At the r2SCAN level, KTa₃S₆ (potassium tantalum sulfide) (P-62m) shows a density ρ of 5.39 g/cm3, a ΔE vs. competing phases of -30 meV atom⁻¹, a cohesive energy (E_coh) of 5.62 eV/atom and a total density of states (TDOS) at EF of 0.42 per eV per atom.
At the r2SCAN level, MgBeTe₂ (magnesium beryllium telluride) (I-42d) shows a formation energy of -0.72 eV/atom.